{"compound": "gas-phase reaction TaO(NMe2)3 → TaO(NMe2)2 + NMe2", "method": "a collision-limit estimate on CCSD(T)//PBE0-D3(BJ)", "remark": "not checked against measurements", "maximum possible log10 k∞ at 200 °C, k∞ in s⁻¹": -22.2, "maximum possible log10 k∞ at 300 °C, k∞ in s⁻¹": -14.9, "maximum possible log10 k∞ at 400 °C, k∞ in s⁻¹": -9.7}
{"compound": "Sn(NMe2)4 adsorbed on amorphous SiO2 with 4.1 Si-CH3 per nm²", "system": "intact molecule, surface coverage 0.69 nm^-2", "method": "r²SCAN+rVV10", "remark": "not checked against measurements; one small patch, and a learned potential made the glass", "binding energy to the surface (negative if bound) [eV]": -0.78}
{"compound": "wurtzite GaN with Mg on 4.17% of the cation sites and Si on 4.17% of the cation sites", "system": "stress-free, one quasi-random Ga44Mg2Si2N48 cell, lowest unconstrained path found for polarization reversal in 48 formula units", "method": "r2SCAN", "remark": "not checked against measurements", "ferroelectric switching energy barrier [meV per formula unit]": 113.2}
{"compound": "Mg-substituted tetragonal WSi2(112) (Si-terminated, one Si → Mg, site depth 0.5 Å)", "method": "rev-vdW-DF2", "vertical position of Mg above the clean surface's outermost atoms [Å]": 0.08, "Mg displacement from the ideal lattice site [Å]": 0.61, "shortest d(Mg–Si) [Å]": 2.73, "shortest d(Mg–W) [Å]": 2.88, "atoms-in-molecules (AIM) charge of magnesium [e]": 1.39, "maximum host-atom displacement [Å]": 0.18}